{"compound": "PdCrTe6", "space_group": "P-1", "method": "r2SCAN+rVV10", "density of states at the Fermi level [per eV per atom]": 0.39}